Simulation summary

monoclinic Pb2BiNbO6 (C2/m, No. 12)
functional: DFT-r2SCAN
compression modulus: 122 GPa

hexagonal Au5Ag (P-62m, No. 189)
functional: DFT-PBEsol
compression modulus: 163 GPa

trigonal InAl5As4Bi2 (P3m1, No. 156)
functional: DFT-PBEsol
compression modulus: 56 GPa

orthorhombic MnNi5Ag6 (Immm, No. 71), with the lattice vectors of MnNi5Zn6
functional: DFT-PBEsol
compression modulus: 312 GPa

Sn2Pb3STe4 (C2/m)
functional: SevenNet-l3i5 (machine-learned potential)
compression modulus: 39 GPa

tetragonal Ba2Cd2AsSbF2 (P4mm, No. 99)
functional: DFT-PBEsol
compression modulus: 47 GPa

cubic V2GaS4 (Fd-3m, No. 227)
functional: MACE-MPA-0 (machine-learned potential)
remark: not the ground state
compression modulus: 82 GPa

rhombohedral LiYbS2 (R-3m, No. 166)
functional: BEEF-vdW
compression modulus: 54 GPa

tetragonal MgSiBi2 (P4/mmm, No. 123)
functional: PET-OMat-S (machine-learned potential)
compression modulus: 51 GPa

rhombohedral CdSc4Ir2 (R-3m, No. 166)
functional: MACE-MPA-0 (machine-learned potential)
compression modulus: 101 GPa

trigonal HgZn3S3Se (P3m1, No. 156)
functional: PET-OMAD-S (machine-learned potential)
compression modulus: 66 GPa

trigonal InAlPAs (P3m1, No. 156)
functional: optB88-vdW
compression modulus: 62 GPa

MnCu2B4 (Immm)
functional: DFT-PBEsol
compression modulus: 209 GPa

hexagonal La2LuScO6 (P-6m2, No. 187)
functional: SevenNet-0 (machine-learned potential)
compression modulus: 112 GPa

hcp Rb
functional: PET-OMat-S (machine-learned potential)
compression modulus: 3 GPa
experiment: Rb (bcc, Im-3m): bulk modulus 2.5 GPa

orthorhombic La2Sc2HfZrPt4 (C222, No. 21)
functional: DFT-PBEsol
compression modulus: 116 GPa

CdSbS2Cl (C2/m)
functional: MACE-MPA-0 (machine-learned potential)
compression modulus: 24 GPa

tetragonal Cs2Sr2PAs (P4mm, No. 99)
functional: MACE-MPA-0 (machine-learned potential)
compression modulus: 17 GPa

cubic Se (Pm-3m, No. 221)
functional: vdW-DF3-opt1
compression modulus: 79 GPa
experiment: Se (P3121): bulk modulus 8.3 GPa (298 K)

cubic CsHgCl3
functional: DFT-PBEsol
compression modulus: 35 GPa

MgCd3SeTe3 (R3m)
functional: DFT-PBEsol
compression modulus: 42 GPa

Ta2CoB2 (Immm)
functional: PET-OMat-S (machine-learned potential)
compression modulus: 262 GPa

monoclinic HfW2N3 (P21/m, No. 11)
functional: DFT-r2SCAN
compression modulus: 319 GPa

triclinic Co9AgCu2 (P-1, No. 2), P-1-type order, 67% pairs of dissimilar atoms
functional: MACE-MPA-0 (machine-learned potential)
compression modulus: 171 GPa